DFT results

PET-OMAD-S (machine-learned potential) predicts that Sn-site Bi (site 1 of 2) in monoclinic ordered Sn0.2Ge0.8 (space group Cm) (site fraction 1/6) has a substitution energy of 0.71 eV. PBEsol gives the (110) surface of Pt2AgB (space group P21/m) (12.5 Å film) a work function of 5.08 eV. PBEsol gives the (001) face of orthorhombic YbPtGe (space group Pnma) (film thickness 14.9 Å) (remark: doubtful) a density of states within about 0.2 eV of the Fermi level of 2.061 states/eV per atom. PET-OMat-S (machine-learned potential) predicts that MnFe4Al3 (space group P4/mmm) has an energy of formation of -0.25 eV per atom.